Computed values

## amorphous phase of InGaZnO$_4$ (3 K/ps quench), O atom (bonded to 3 In and 1 Ga; 3.27 Å from the defect) at interstitial H (charge -1; as a hydroxyl; nearest metals Ga at 2.4 Å, Ga at 2.4 Å, In at 2.6 Å, In at 2.7 Å and In at 2.9 Å)
HSE06 on r²SCAN geometries results
remark: such values missed their lab check; a learned potential made the glass; metals trap two of the electrons, and in HSE06 such forms are almost never as stable as charge +1
oxygen-17 quadrupolar coupling C_Q: 1.50 MHz